{"compound": "bare Cu(111)", "system": "ordered monolayer of the carboxylic acid C12H24O2 (R-COOH → RCOO* + ½ H2, R = undecyl), 5.21 molecules per nm², 2 per cell", "method": "optB88-vdW on rev-vdW-DF2 geometries", "remark": "not checked against measurements; noisy by about 0.05 eV", "work function Φ of the uncoated substrate [eV]": 5.09}
{"compound": "(111) face of bare gold", "system": "ordered monolayer of the thiol C8H18S (R-SH → RS* + ½ H2, R = octyl), molecular coverage 5.49 nm⁻², 2 per periodic cell", "method": "rev-vdW-DF2", "remark": "not checked against measurements; without the herringbone reconstruction", "work function Φ of the uncoated substrate [eV]": 5.48}
{"compound": "(110) face of bare tantalum", "system": "ordered monolayer of the carboxylic acid C13H26O2 (R-COOH → RCOO* + ½ H2, R = dodecyl), molecular coverage 3.72 nm⁻², 2 per periodic cell", "method": "r²SCAN+rVV10 on rev-vdW-DF2 geometries", "remark": "not checked against measurements", "work function Φ of the uncoated substrate [eV]": 5.01}
{"compound": "(0001) face of bare ruthenium", "system": "ordered monolayer of the carboxylic acid C13H26O2 (R-COOH → RCOO* + ½ H2, R = dodecyl), molecular coverage 4.54 nm⁻², 2 per periodic cell", "method": "optB88-vdW on rev-vdW-DF2 geometries", "remark": "not checked against measurements; noisy by about 0.05 eV", "work function Φ of the uncoated substrate [eV]": 5.32}
{"compound": "(110) face of bare tungsten", "system": "ordered monolayer of the amine C10H6F17N (R-NH2 → RNH2*, R = 1H,1H,2H,2H-perfluorodecyl), molecular coverage 3.54 nm⁻², 1 per periodic cell", "method": "optB88-vdW on rev-vdW-DF2 geometries", "remark": "not checked against measurements; noisy by about 0.05 eV", "work function Φ of the uncoated substrate [eV]": 5.05}
{"compound": "bare Mo(110)", "system": "ordered monolayer of the amine C12H27N (R-NH2 → RNH2*, R = dodecyl), 4.77 molecules per nm², 1 per cell", "method": "optB88-vdW on rev-vdW-DF2 geometries", "remark": "not checked against measurements; noisy by about 0.05 eV", "work function Φ of the uncoated substrate [eV]": 4.85}
{"compound": "(111) face of bare platinum", "system": "ordered monolayer of the thiol C12H10S (R-SH → RS* + ½ H2, R = biphenyl-4-yl), molecular coverage 4.28 nm⁻², 2 per periodic cell", "method": "optB88-vdW on rev-vdW-DF2 geometries", "remark": "not checked against measurements; noisy by about 0.05 eV", "work function Φ of the uncoated substrate [eV]": 5.99}
{"compound": "(111) face of bare iridium", "system": "ordered monolayer of the thiol C8H18S (R-SH → RS* + ½ H2, R = octyl), molecular coverage 4.49 nm⁻², 2 per periodic cell", "method": "optB88-vdW on rev-vdW-DF2 geometries", "remark": "not checked against measurements; noisy by about 0.05 eV", "work function Φ of the uncoated substrate [eV]": 5.77}
{"compound": "(111) face of bare silver", "system": "ordered monolayer of the thiol C6H5F9S (R-SH → RS* + ½ H2, R = 1H,1H,2H,2H-perfluorohexyl), molecular coverage 3.47 nm⁻², 1 per periodic cell", "method": "rev-vdW-DF2", "remark": "not checked against measurements", "work function Φ of the uncoated substrate [eV]": 4.76}
{"compound": "(0001) face of bare cobalt", "system": "ordered monolayer of the alkyne C10H18 (R-C≡CH → RCC* + ½ H2, R = octyl), molecular coverage 5.44 nm⁻², 2 per periodic cell", "method": "optB88-vdW on rev-vdW-DF2 geometries", "remark": "not checked against measurements; noisy by about 0.05 eV", "work function Φ of the uncoated substrate [eV]": 5.23}
{"compound": "bare TiN(100)", "system": "ordered monolayer of the phosphonic acid C8H19O3P (R-PO(OH)2 → RPO3H* + ½ H2, R = octyl), 4.48 molecules per nm², 2 per cell", "method": "optB88-vdW on rev-vdW-DF2 geometries", "remark": "not checked against measurements; noisy by about 0.05 eV", "work function Φ of the uncoated substrate [eV]": 3.18}